| compound | system | method | shortest Zn-Al distance [Å] | expansion normal to the boundary, relative to the clean one [Å] |
|---|---|---|---|---|
| zinc at a Σ5 coincidence-site-lattice symmetric tilt boundary in fcc Al, (310) plane and [001] tilt axis | substitutional at Al site, 3.96 solute atoms/nm² | r²SCAN | 2.50 | -0.09 |